{"compound": "RbBeScSe3", "space_group": "#63", "method": "r2SCAN+rVV10", "formation energy from the elements [eV per atom]": -1.6}
{"compound": "MgRuSi", "space_group": "Pnma", "method": "DFT-r2SCAN", "volume-normalized absorption cross section of a small nanosphere in water (400–700 nm) [μm²/μm³]": 17, "volume-normalized absorption cross section of a small nanosphere in water (700–1350 nm) [μm²/μm³]": 4.9}
{"compound": "CuAu6In", "space_group": "#38", "method": "DFT-r2SCAN", "magnitude of e²qQ/h at the In site [MHz]": 25.9, "position of the highest-frequency peak in the indium NQR spectrum [MHz]": 4.18}
{"compound": "K3Cu2Br7", "space_group": "#139", "method": "r2SCAN+rVV10", "formation energy from the elements [eV per atom]": -1.2}